Relaxed structures from a DFT study of an N vacancy near the interface of amorphous Al2O3 on amorphous Si3N4

They can include metastable forms and reference structures, such as a clean host or a free molecule. Learned potentials proposed many of the starting structures, and made any amorphous part.

A periodic cell (Al52N71O78Si54, charge +1), relaxed in r2SCAN:
255
Lattice="11 0 0 0 11 0 0 0 22.616" pbc="T T T"
Si 5.835 1.153 0.21
N 6.589 2.701 0.201
Si 0.695 6.359 0.188
O 0.144 4.794 0.292
N 4.5 4.873 0.271
N 10.749 1.916 0.415
N 0.158 10.175 0.441
Si 10.259 8.745 0.728
Al 2.035 9.911 0.737
N 2.271 3.253 0.808
Si 5.984 4.206 0.752
Al 8.829 2.355 0.946
O 8.635 0.547 1.068
Si 3.172 1.757 1.066
O 2.197 6.053 1.176
N 1.978 0.62 1.318
Si 3.169 4.598 1.296
N 6.944 9.147 1.332
Si 3.331 7.353 1.382
Si 0.311 0.631 1.519
N 8.786 6.032 1.672
N 6.092 0.601 1.794
Si 7.512 10.712 1.948
N 2.435 8.645 2.006
N 6.432 4.666 2.326
N 4.69 6.999 2.339
N 9.633 8.875 2.288
N 4.051 1.906 2.534
Si 5.851 8.379 2.457
Si 8.616 7.489 2.62
N 8.843 3.13 2.659
Si 8.157 4.707 2.668
Si 4.899 0.419 3.019
N 3.66 4.526 2.971
N 4.79 9.605 3.023
N 10.935 0.297 3.148
Si 5.121 5.478 3.174
N 7.042 7.523 3.311
Si 3.165 9.3 3.446
Si 9.732 10.08 3.587
N 8.114 10.729 3.597
Si 3.37 2.949 3.718
N 2.842 10.963 3.883
N 1.682 2.529 3.956
Si 1.329 0.855 4.067
N 0.362 4.984 4.134
N 9.261 7.154 4.144
Si 8.87 3.07 4.423
N 5.619 0.693 4.528
N 8.431 4.899 4.451
Si 10.105 5.808 4.73
Si 7.297 6.489 4.681
N 5.729 5.674 4.769
Si 7.232 0.406 4.942
Si 0.715 3.604 4.966
N 2.759 8.801 5.097
N 10.064 9.466 5.16
N 7.698 2.152 5.272
N 4.041 2.795 5.33
N 10.256 2.792 5.474
Si 2.733 10.502 5.587
N 1.178 0.249 5.688
Si 9.277 7.994 5.691
Si 4.915 1.388 5.884
N 7.577 7.471 6.039
N 10.24 6.688 6.233
N 7.21 10.303 6.325
Si 10.893 10.41 6.35
Si 5.229 5.546 6.4
N 1.512 3.737 6.501
Si 2.955 7.835 6.471
N 3.831 0.286 6.608
Si 3.186 3.453 6.684
N 4.641 7.26 6.708
Si 7.197 2.902 6.786
N 9.747 0.503 7.021
N 3.806 4.972 7.032
Si 7.143 8.678 7.105
N 6.062 1.644 7.172
Si 10.055 2.166 7.155
N 6.297 4.38 7.238
N 1.848 6.733 7.226
Si 8.374 10.693 7.522
Si 0.173 6.502 7.583
N 8.802 8.98 7.63
N 0.45 9.425 7.627
N 8.641 2.886 7.801
N 3.187 8.988 7.825
N 3.507 2.531 8.114
Si 0.889 3.922 8.13
Si 3.538 0.837 8.21
Si 2.945 5.838 8.235
Si 4.554 8.006 8.238
N 0.269 2.373 8.458
N 10.703 5.064 8.476
N 6.171 8.451 8.581
Si 10.164 8.856 8.623
Si 1.831 9.654 8.632
N 2.06 0.321 8.816
Si 6.277 1.121 8.816
N 7.624 0.038 9.029
Si 6.052 4.073 9.021
N 10.678 7.363 8.981
N 2.163 4.596 9.062
N 4.78 0.486 9.37
N 3.821 6.889 9.387
Si 8.312 3.264 9.462
N 6.725 2.559 9.561
Si 3.276 3.428 9.59
N 7.516 4.834 9.567
Si 1.192 1.534 9.676
N 4.681 4.31 9.998
Si 10.596 6.025 9.96
N 9.911 9.789 9.974
Si 6.184 8.455 10.315
N 1.607 9.151 10.268
Si 8.385 10.343 10.435
N 2.346 2.449 10.626
Al 3.065 8.119 10.705
N 9.369 3.096 10.809
Si 7.667 5.755 10.897
O 9.231 6.168 10.945
O 6.296 6.76 10.85
N 4.694 9.117 10.872
Si 4.586 10.866 10.945
N 0.276 0.838 10.971
Al 4.571 5.804 11.047
Si 0.3 10.047 10.957
O 0.74 5.92 11.069
N 7.474 9.067 11.213
Si 9.847 1.62 11.558
N 8.649 0.462 11.661
O 3.259 0.112 11.951
O 3.436 6.907 11.954
N 5.678 0.457 12.124
Al 2.642 1.771 12.315
Al 9.236 4.044 12.404
O 7.656 4.99 12.438
O 10.988 9.593 12.434
O 4.964 5.163 12.8
Al 0.944 5.817 12.773
Al 7.353 0.325 12.887
Al 7.29 8.48 12.991
O 3.978 2.777 13.087
O 9.824 2.355 13.184
O 10.556 4.745 13.274
Al 5.351 1.781 13.43
O 1.978 4.453 13.361
Al 4.706 10.267 13.385
Al 4.286 7.285 13.486
O 6.147 7.256 13.486
O 1.422 1.72 13.716
O 1.147 7.208 13.718
Al 9.929 9.736 13.721
Al 6.481 5.501 13.81
O 8.871 8.279 13.813
O 7.086 1.803 13.925
Al 0.608 3.379 13.919
Al 3.674 4.411 13.935
O 3.911 8.887 13.948
O 6.606 9.87 13.905
O 8.738 10.925 14.25
O 4.492 0.612 14.496
Al 8.799 1.734 14.832
O 3.807 6.173 14.776
O 0.262 9.873 14.908
Al 0.986 0.549 15.05
Al 0.877 8.211 15.026
O 7.856 5.979 15.086
O 5.942 4.29 15.161
Al 8.816 7.426 15.403
O 8.742 3.442 15.507
Al 7.455 10.274 15.56
O 10.493 1.274 15.716
O 0.539 3.599 15.703
O 3.376 3.681 15.665
O 10.527 7.398 15.974
O 2.325 0.148 16.114
Al 4.244 0.272 16.206
Al 7.45 4.58 16.178
Al 3.107 6.78 16.236
O 2.185 8.286 16.209
O 8.102 8.778 16.342
O 8.155 0.88 16.429
Al 4.935 3.468 16.511
O 6.024 10.686 16.486
O 1.768 5.697 16.639
Al 10.056 3.599 16.667
Al 1.968 3.94 16.697
O 4.873 1.767 16.919
Al 0.182 6.314 17.211
Al 6.619 1.321 17.307
Al 2.312 9.731 17.262
Al 9.889 0.821 17.357
O 6.808 3.204 17.367
O 9.789 5.212 17.393
O 6.812 5.688 17.571
O 4.173 6.845 17.634
O 3.964 10.11 17.591
O 9.581 2.502 17.978
O 4.532 4.188 18.101
O 9.52 10.209 18.104
Al 5.859 6.988 18.223
Al 8.201 8.955 18.219
O 1.495 3.438 18.333
O 6.381 8.62 18.339
O 0.462 0.815 18.362
O 1.313 9.277 18.598
Al 5.422 10.122 18.597
Al 6.307 4.342 18.748
O 8.971 7.464 18.844
O 6.737 0.383 18.851
O 0.799 6.441 18.855
Al 9.195 5.758 19.343
Al 3.66 6.226 19.26
Al 10.965 10.302 19.293
Al 1.465 1.914 19.416
Al 9.213 3.15 19.546
O 7.913 4.468 19.608
O 3.255 1.805 19.689
Al 4.002 3.387 19.657
O 10.348 4.464 19.796
O 5.369 6.165 19.831
Al 1.099 4.805 19.922
Al 1.281 7.851 19.867
O 2.935 4.824 20.004
O 3.091 7.735 19.957
O 4.531 10.183 20.14
O 5.688 3.437 20.193
O 7.973 9.423 20.231
Al 7.894 0.301 20.32
O 8.115 2.09 20.384
O 10.869 8.798 20.426
O 9.782 0.257 20.473
Al 9.235 8.154 20.62
O 1.399 0.527 20.698
Al 3.339 0.363 20.942
O 1.05 3.166 20.945
O 9.112 6.418 21.079
Al 4.105 8.716 21.139
Al 7.214 3.414 21.215
O 1.131 6.424 21.238
O 5.871 8.095 21.502
Al 10.939 0.487 21.712
O 6.739 0.087 21.789
Al 5.314 6.34 21.814
O 2.9 9.779 21.877
Al 7.109 9.238 22.102
O 6.819 5.28 22.203
O 8.796 3.743 22.287
O 8.961 8.636 22.34
N 4.182 1.23 22.392
O 3.821 7.415 22.439
Al 8.678 5.493 22.524
Si 0.778 3.282 22.589

A periodic cell (Al52N71O78Si54, charge +1), relaxed in r2SCAN:
255
Lattice="11 0 0 0 11 0 0 0 22.616" pbc="T T T"
Si 5.804 1.137 0.223
N 6.571 2.68 0.215
O 0.078 4.851 0.199
N 4.494 4.84 0.274
N 10.728 1.945 0.417
N 0.122 10.198 0.433
Si 10.192 8.783 0.694
Al 2.004 9.896 0.743
N 2.241 3.269 0.79
Si 5.949 4.172 0.78
Al 8.815 2.335 0.968
O 8.604 0.54 1.084
Si 3.14 1.771 1.061
N 1.958 0.618 1.306
Si 3.13 4.63 1.315
O 2.262 6.018 1.29
Si 3.273 7.296 1.4
N 6.908 9.133 1.37
Si 0.296 0.647 1.517
N 8.768 6.005 1.712
N 6.058 0.578 1.801
N 2.427 8.645 2.007
Si 7.484 10.7 1.97
N 6.422 4.649 2.339
N 4.686 6.993 2.349
N 9.597 8.881 2.271
N 4.028 1.89 2.529
Si 5.83 8.351 2.495
Si 8.618 7.477 2.641
N 8.829 3.12 2.678
Si 8.134 4.691 2.708
Si 4.862 0.397 3.033
N 3.675 4.49 2.99
N 10.923 0.296 3.146
N 4.784 9.583 3.068
Si 5.098 5.469 3.181
N 7.048 7.506 3.337
Si 3.15 9.276 3.445
Si 9.719 10.078 3.582
N 8.101 10.728 3.61
Si 3.371 2.937 3.723
N 2.841 10.95 3.882
N 1.681 2.513 3.967
Si 1.325 0.843 4.064
N 0.358 4.956 4.15
N 9.31 7.153 4.135
Si 8.87 3.057 4.443
N 5.609 0.693 4.531
N 8.421 4.897 4.477
Si 10.115 5.798 4.736
Si 7.274 6.465 4.703
N 5.717 5.655 4.78
Si 7.219 0.401 4.95
Si 0.713 3.581 4.979
N 2.741 8.788 5.104
N 10.053 9.465 5.159
N 7.692 2.143 5.284
N 4.034 2.778 5.343
N 10.252 2.772 5.488
Si 2.728 10.489 5.586
N 1.173 0.235 5.686
Si 9.287 7.978 5.674
Si 4.907 1.377 5.892
N 7.588 7.46 6.042
N 10.239 6.678 6.241
N 7.204 10.298 6.336
Si 5.216 5.529 6.407
Si 10.888 10.399 6.35
N 1.506 3.718 6.515
Si 2.946 7.822 6.474
N 3.825 0.269 6.613
Si 3.18 3.436 6.691
N 4.632 7.242 6.708
Si 7.191 2.891 6.793
N 9.747 0.49 7.035
N 3.798 4.954 7.044
Si 7.151 8.67 7.104
N 6.055 1.634 7.182
Si 10.052 2.151 7.166
N 6.292 4.369 7.246
N 1.843 6.721 7.241
Si 8.369 10.687 7.533
Si 0.167 6.492 7.592
N 8.793 8.979 7.649
N 0.448 9.41 7.627
N 8.637 2.873 7.808
N 3.185 8.974 7.831
N 3.503 2.515 8.122
Si 0.887 3.907 8.142
Si 3.534 0.822 8.213
Si 2.941 5.824 8.244
Si 4.553 7.992 8.233
N 0.263 2.361 8.474
N 10.704 5.053 8.487
N 6.168 8.441 8.577
Si 10.161 8.85 8.625
Si 1.829 9.639 8.631
N 2.056 0.307 8.822
Si 6.274 1.113 8.823
N 7.627 0.041 9.046
Si 6.051 4.063 9.024
N 10.661 7.354 8.987
N 2.161 4.582 9.075
N 4.778 0.472 9.373
N 3.826 6.876 9.39
Si 8.309 3.249 9.467
N 6.72 2.551 9.571
Si 3.276 3.413 9.595
N 7.519 4.822 9.569
Si 1.192 1.519 9.684
N 4.681 4.298 10
Si 10.604 6.017 9.965
N 9.921 9.788 9.977
Si 6.189 8.444 10.308
N 1.612 9.137 10.268
Si 8.393 10.334 10.442
N 2.348 2.432 10.632
Al 3.07 8.108 10.699
N 9.366 3.072 10.813
O 6.303 6.751 10.846
Si 7.669 5.742 10.898
N 4.702 9.105 10.882
Si 4.594 10.853 10.946
N 0.285 0.823 10.99
Al 4.576 5.796 11.04
O 9.244 6.125 10.963
Si 0.309 10.03 10.962
O 0.757 5.936 11.066
N 7.481 9.054 11.203
Si 9.855 1.607 11.573
N 8.675 0.426 11.697
O 3.272 0.094 11.968
O 3.444 6.9 11.954
N 5.687 0.454 12.121
Al 2.648 1.757 12.316
Al 9.251 4.058 12.385
O 7.66 4.981 12.441
O 0.003 9.551 12.433
O 4.982 5.151 12.786
Al 0.97 5.827 12.767
Al 7.353 0.323 12.899
Al 7.293 8.486 12.98
O 3.984 2.774 13.07
O 9.837 2.358 13.191
O 1.996 4.458 13.348
O 10.573 4.754 13.26
Al 5.355 1.782 13.421
Al 4.696 10.273 13.382
Al 4.301 7.295 13.472
O 6.157 7.258 13.474
O 1.429 1.725 13.72
O 1.192 7.213 13.719
Al 9.928 9.765 13.7
Al 6.487 5.503 13.8
O 8.873 8.304 13.807
O 7.088 1.806 13.929
Al 0.62 3.387 13.895
Al 3.691 4.408 13.916
O 6.619 9.871 13.906
O 3.919 8.888 13.964
O 8.747 10.937 14.284
O 4.491 0.62 14.491
Al 8.794 1.739 14.838
O 3.847 6.174 14.757
O 0.267 9.913 14.892
Al 0.901 8.257 14.988
Al 0.987 0.581 15.069
O 7.869 5.984 15.076
O 5.958 4.298 15.158
Al 8.822 7.439 15.382
O 8.752 3.438 15.51
O 3.406 3.664 15.641
Al 7.472 10.264 15.573
O 0.563 3.614 15.677
O 10.497 1.324 15.753
O 10.543 7.422 15.927
O 2.331 0.166 16.119
Al 4.262 0.281 16.203
Al 7.464 4.574 16.157
Al 3.143 6.804 16.202
O 2.184 8.296 16.209
O 8.113 8.762 16.369
O 8.169 0.893 16.459
Al 4.954 3.47 16.507
O 6.038 10.708 16.461
Al 10.092 3.536 16.646
O 1.823 5.686 16.551
Al 2.001 3.933 16.665
O 4.875 1.774 16.929
Al 0.261 6.316 17.09
Al 6.618 1.325 17.314
O 9.815 5.23 17.281
Al 2.327 9.748 17.258
Al 9.876 0.834 17.385
O 6.807 3.223 17.365
O 6.899 5.706 17.588
O 4.204 6.843 17.603
O 3.981 10.116 17.582
O 9.583 2.536 18.022
O 4.539 4.203 18.09
O 9.548 10.194 18.087
Al 5.88 6.991 18.215
O 1.476 3.463 18.298
O 6.366 8.63 18.325
Al 8.19 8.972 18.268
O 0.453 0.841 18.367
O 1.336 9.322 18.602
Al 5.407 10.121 18.63
O 0.836 6.483 18.727
Al 6.303 4.362 18.761
O 6.711 0.392 18.857
Al 9.15 5.665 18.957
O 8.876 7.391 18.984
Al 3.68 6.226 19.235
Al 10.97 10.325 19.299
Al 1.448 1.944 19.419
Al 9.243 3.163 19.625
O 7.923 4.497 19.615
O 3.234 1.824 19.688
Al 3.996 3.396 19.652
O 10.321 4.569 19.723
O 5.39 6.144 19.799
Al 1.288 7.866 19.796
Al 1.09 4.854 19.866
O 3.103 7.733 19.927
O 2.925 4.834 19.973
O 7.997 9.443 20.125
O 5.683 3.433 20.185
O 4.508 10.18 20.157
Al 7.884 0.298 20.32
O 8.093 2.093 20.378
O 10.853 8.791 20.385
O 9.775 0.281 20.467
Al 9.225 8.172 20.642
O 1.381 0.547 20.696
O 0.97 3.198 20.902
Al 3.309 0.361 20.951
O 1.088 6.449 21.1
Al 7.177 3.386 21.228
Al 4.073 8.702 21.154
O 9.494 6.466 21.479
O 5.872 8.085 21.489
Al 10.927 0.519 21.718
O 6.721 0.069 21.789
Al 5.272 6.333 21.866
O 2.856 9.771 21.867
O 6.811 5.28 22.193
Al 7.044 9.245 22.164
O 8.767 3.708 22.268
O 8.865 8.771 22.297
N 4.16 1.23 22.39
Si 0.055 6.46 22.351
O 3.822 7.412 22.452
Si 0.746 3.344 22.576
Al 8.589 5.424 22.613

A periodic cell (Al52N71O78Si54, charge +2, net moment 1 μB), relaxed in r2SCAN:
255
Lattice="11 0 0 0 11 0 0 0 22.616" pbc="T T T"
Si 5.806 1.155 0.161
N 6.56 2.69 0.225
Si 0.689 6.359 0.188
O 0.147 4.79 0.286
N 4.5 4.881 0.278
N 10.766 1.915 0.417
N 0.146 10.179 0.441
Si 10.245 8.745 0.72
Al 2.029 9.901 0.729
N 2.276 3.25 0.809
Si 5.98 4.211 0.758
Al 8.882 2.38 0.953
O 8.617 0.593 1.071
Si 3.172 1.756 1.055
O 2.191 6.048 1.186
N 1.994 0.607 1.33
Si 3.168 4.599 1.295
N 6.835 9.303 1.324
Si 3.326 7.346 1.373
Si 0.328 0.63 1.518
N 8.82 6.016 1.678
N 6.016 0.508 1.77
N 2.428 8.636 2.004
Si 7.548 10.782 1.992
N 6.446 4.67 2.327
N 4.692 7.001 2.335
N 9.595 8.893 2.279
N 4.074 1.903 2.522
Si 5.828 8.374 2.484
Si 8.689 7.452 2.641
N 8.857 3.124 2.667
Si 8.17 4.698 2.675
N 3.673 4.526 2.966
N 10.958 0.288 3.147
Si 4.791 0.373 3.084
N 4.774 9.571 3.069
Si 5.131 5.476 3.171
N 7.082 7.543 3.246
Si 3.141 9.26 3.46
Si 9.744 10.087 3.599
N 8.133 10.773 3.613
Si 3.389 2.959 3.718
N 1.702 2.529 3.948
N 2.901 10.965 3.88
Si 1.356 0.857 4.062
N 0.372 4.989 4.147
N 9.275 7.151 4.17
Si 8.886 3.071 4.433
N 5.625 0.706 4.519
N 8.44 4.9 4.453
Si 7.314 6.506 4.66
N 5.743 5.704 4.756
Si 10.115 5.802 4.761
Si 7.234 0.432 4.962
Si 0.73 3.603 4.971
N 2.734 8.794 5.099
N 10.076 9.465 5.156
N 7.703 2.166 5.274
N 4.055 2.805 5.326
N 10.271 2.788 5.473
Si 2.76 10.492 5.604
N 1.203 0.232 5.668
Si 9.279 8.007 5.728
Si 4.928 1.404 5.888
N 7.566 7.5 6.01
N 10.232 6.686 6.256
N 7.218 10.314 6.322
Si 10.91 10.411 6.346
Si 5.241 5.562 6.395
N 1.524 3.733 6.502
Si 2.948 7.827 6.475
N 3.853 0.291 6.607
Si 3.2 3.462 6.686
N 4.643 7.273 6.697
Si 7.209 2.917 6.792
N 9.762 0.505 7.008
N 3.817 4.982 7.023
Si 7.135 8.69 7.099
N 6.077 1.653 7.168
Si 10.067 2.168 7.16
N 6.308 4.394 7.231
N 1.849 6.727 7.229
Si 8.39 10.694 7.516
Si 0.177 6.498 7.599
N 8.817 8.971 7.601
N 0.457 9.423 7.622
N 8.655 2.894 7.798
N 3.186 8.997 7.808
N 3.526 2.535 8.109
Si 0.899 3.921 8.135
Si 3.55 0.842 8.213
Si 2.955 5.839 8.238
Si 4.555 8.015 8.232
N 0.28 2.371 8.456
N 10.712 5.061 8.486
N 6.174 8.457 8.573
Si 10.171 8.854 8.62
Si 1.835 9.658 8.631
N 2.068 0.325 8.807
Si 6.288 1.125 8.814
N 7.634 0.036 9.018
Si 6.063 4.082 9.02
N 10.681 7.363 8.99
N 2.177 4.593 9.059
N 4.792 0.489 9.368
N 3.825 6.898 9.379
Si 8.324 3.273 9.462
N 6.737 2.566 9.552
Si 3.29 3.427 9.591
N 7.527 4.842 9.562
Si 1.201 1.533 9.678
N 4.691 4.317 9.994
Si 10.602 6.024 9.971
N 9.913 9.796 9.962
Si 6.186 8.456 10.312
N 1.61 9.154 10.262
Si 8.388 10.346 10.433
N 2.358 2.446 10.623
Al 3.067 8.121 10.707
N 9.379 3.101 10.807
O 6.3 6.763 10.846
Si 7.672 5.757 10.899
N 4.695 9.119 10.862
Si 4.59 10.868 10.945
N 0.281 0.838 10.969
O 9.237 6.168 10.952
Si 0.302 10.048 10.953
Al 4.578 5.804 11.054
O 0.75 5.917 11.073
N 7.475 9.071 11.208
Si 9.851 1.623 11.556
N 8.65 0.468 11.654
O 3.261 0.11 11.949
O 3.441 6.908 11.952
N 5.678 0.457 12.125
Al 2.644 1.769 12.318
Al 9.236 4.047 12.405
O 7.654 4.989 12.436
O 10.983 9.586 12.425
O 4.963 5.157 12.8
Al 0.946 5.813 12.778
Al 7.355 0.325 12.882
Al 7.285 8.478 12.986
O 3.977 2.774 13.091
O 9.825 2.355 13.183
O 10.554 4.746 13.279
Al 5.351 1.779 13.433
O 1.977 4.448 13.364
Al 4.701 10.267 13.385
Al 4.282 7.286 13.489
O 6.143 7.254 13.483
O 1.42 1.717 13.717
O 1.154 7.205 13.721
Al 9.926 9.73 13.714
Al 6.477 5.497 13.808
O 8.869 8.272 13.801
O 7.087 1.8 13.925
Al 0.604 3.376 13.92
Al 3.672 4.407 13.936
O 3.905 8.888 13.949
O 6.601 9.867 13.903
O 8.735 10.92 14.243
O 4.494 0.608 14.502
Al 8.796 1.731 14.825
O 3.804 6.17 14.778
O 0.257 9.868 14.904
Al 0.982 0.544 15.046
Al 0.876 8.209 15.025
O 7.85 5.971 15.085
O 5.935 4.284 15.163
Al 8.816 7.415 15.384
O 8.736 3.438 15.507
Al 7.443 10.27 15.551
O 10.488 1.27 15.714
O 0.532 3.6 15.706
O 3.369 3.677 15.669
O 10.521 7.391 15.971
O 2.314 0.143 16.119
Al 4.232 0.266 16.208
Al 7.443 4.574 16.176
Al 3.106 6.779 16.238
O 2.177 8.281 16.217
O 8.099 8.768 16.324
O 8.147 0.87 16.422
Al 4.928 3.463 16.509
O 6.017 10.667 16.505
Al 10.047 3.595 16.665
Al 1.962 3.939 16.694
O 1.77 5.696 16.657
O 4.872 1.761 16.916
Al 0.177 6.31 17.208
Al 9.877 0.814 17.348
Al 6.616 1.318 17.302
Al 2.297 9.725 17.268
O 6.811 3.196 17.37
O 9.784 5.207 17.406
O 6.81 5.681 17.579
O 4.174 6.842 17.637
O 3.948 10.107 17.598
O 9.572 2.494 17.975
O 4.537 4.181 18.104
O 9.494 10.206 18.114
Al 5.858 6.982 18.227
Al 8.2 8.934 18.177
O 1.48 3.441 18.338
O 6.389 8.615 18.347
O 0.45 0.803 18.361
O 1.288 9.264 18.602
Al 5.424 10.121 18.578
Al 6.311 4.326 18.746
O 6.734 0.388 18.852
O 0.764 6.431 18.867
O 8.952 7.468 18.861
Al 9.204 5.754 19.341
Al 3.652 6.229 19.26
Al 10.946 10.292 19.29
Al 1.46 1.902 19.404
Al 9.198 3.148 19.536
O 7.909 4.47 19.619
O 3.251 1.799 19.674
Al 3.999 3.384 19.652
O 10.34 4.448 19.812
O 5.355 6.179 19.848
Al 1.095 4.774 19.883
Al 1.258 7.842 19.877
O 2.928 4.823 19.999
O 3.073 7.736 19.95
O 4.536 10.173 20.136
O 5.683 3.437 20.204
Al 7.894 0.313 20.3
O 7.948 9.434 20.281
O 8.112 2.095 20.398
O 10.843 8.8 20.446
O 9.775 0.261 20.473
Al 9.21 8.151 20.631
O 1.399 0.522 20.696
Al 3.329 0.352 20.916
O 1.059 3.156 20.941
O 9.117 6.415 21.087
Al 4.091 8.707 21.128
Al 7.206 3.411 21.227
O 1.13 6.448 21.25
O 5.863 8.098 21.537
Al 10.94 0.489 21.704
O 6.723 0.113 21.774
Al 5.308 6.335 21.804
O 2.896 9.776 21.872
Al 7.095 9.278 22.043
O 6.82 5.271 22.209
O 8.785 3.738 22.31
N 4.162 1.227 22.37
O 3.804 7.407 22.432
O 8.908 8.615 22.378
Al 8.681 5.489 22.525
Si 0.79 3.285 22.578
